Computed values

- hexagonal Sc2SbBi (#194), +1.5% biaxial strain in the (0001) plane: r2SCAN (remark: without LO-TO splitting) highest-frequency Γ mode without LO–TO splitting 251 cm⁻¹
- Ti3W2V (P4/mmm): HSE06 (remark: not the ground state; doubtful: it relaxed to a cell whose proportions differ from the given one's by over 8%; without LO-TO splitting) highest-frequency Γ mode without LO–TO splitting 296 cm⁻¹
- orthorhombic CuRu3Ti4 (#47), on the lattice of Ti4Co3Cu: r2SCAN (remark: without LO-TO splitting) highest-frequency Γ mode without LO–TO splitting 328 cm⁻¹
- tetragonal ordered Mg0.5Zn0.5O (#115): PET-OMAD-S (machine-learned potential) (remark: without LO-TO splitting) highest-frequency Γ mode without LO–TO splitting 530 cm⁻¹
- orthorhombic ordered InTe0.5S0.5 (#31), +2% uniaxial strain along [001]: r2SCAN (remark: without LO-TO splitting) highest-frequency Γ mode without LO–TO splitting 296 cm⁻¹
- Fe7Ni (Im-3m): SevenNet-0 (machine-learned potential) (remark: without LO-TO splitting) highest-frequency Γ mode without LO–TO splitting 317 cm⁻¹
- trigonal In2Rh3Mg (#164): MACE-MPA-0 (machine-learned potential) (remark: without LO-TO splitting) highest-frequency Γ mode without LO–TO splitting 250 cm⁻¹
- trigonal ZnMg5S2Te4 (#156), +2.4% biaxial strain in the (0001) plane: PET-MAD-S 1.6 (machine-learned potential) (remark: without LO-TO splitting) highest-frequency Γ mode without LO–TO splitting 369 cm⁻¹
- trigonal Al2InP2Sb (#156): PET-OMAD-S (machine-learned potential) (remark: without LO-TO splitting) highest-frequency Γ mode without LO–TO splitting 408 cm⁻¹
- tetragonal ordered RuAl0.5Ga0.5 (#123): HSE06 (remark: without LO-TO splitting) highest-frequency Γ mode without LO–TO splitting 325 cm⁻¹
- LiSc2TaO6 (R3): PBEsol (remark: without LO-TO splitting) highest-frequency Γ mode without LO–TO splitting 734 cm⁻¹
- Ga3BN2P2 (P3m1), on the lattice of Al3BN2P2: PBEsol (remark: without LO-TO splitting) highest-frequency Γ mode without LO–TO splitting 890 cm⁻¹
- tetragonal PtZrO4 (#109): SevenNet-l3i5+D3(BJ) (machine-learned potential) (remark: without LO-TO splitting) highest-frequency Γ mode without LO–TO splitting 749 cm⁻¹
- tetragonal Ca2SrNAs (#123), on the lattice of SrCa2NSb: PET-OMAD-S+D3(BJ) (machine-learned potential) (remark: without LO-TO splitting) highest-frequency Γ mode without LO–TO splitting 343 cm⁻¹
- tetragonal In2Mg6O (#123): HSE06 (remark: without LO-TO splitting) highest-frequency Γ mode without LO–TO splitting 358 cm⁻¹
- monoclinic Al2K2Se3Te (#5), on the lattice of Ag2Al2Se3Te: PBEsol (remark: without LO-TO splitting) highest-frequency Γ mode without LO–TO splitting 419 cm⁻¹